DFT results

As measured, Mn2O4Si (Pnma) has a formation enthalpy of -1730.5 kJ/mol, or -2.5622 eV/atom (298 K).
Q: What does r2SCAN+U give for Mn2O4Si in Pnma, no. 62?
A: The energy of formation is -2.5 eV per atom.